With DFT-r2SCAN, we obtain for trigonal Ag18PdN6Se5O18 [P3] (NSP calculation) a ρ_calc of 6.61 g/cm3 and an atomization energy per atom of 3.11 eV/atom.
Calculations on orthorhombic Ag2CdIn2S5 [C2221] with DFT-r2SCAN yield a ρ_calc of 4.82 g/cm3, an energy relative to the most stable decomposition products of 2 meV/atom and an atomization energy per atom of 3.26 eV/atom.
Calculations on CrTiTe5 [P21/m] with r2SCAN+rVV10 yield a ρ_calc of 6.49 g/cm3, an energy relative to the most stable decomposition products of 13 meV/atom, an atomization energy per atom of 3.53 eV/atom and a total DOS at the Fermi energy of 0.33 per eV per atom.
Calculations on Nb3B2 [P4/mbm] (no spin) with DFT-r2SCAN yield a ρ_calc of 7.86 g/cm3, an atomization energy per atom of 7.05 eV/atom and a total DOS at the Fermi energy of 0.268 per eV per atom. In the lab, Nb3B2 (tetragonal, P4/mbm) shows a density of 7.95 g/cm³ (theoretical density from lattice).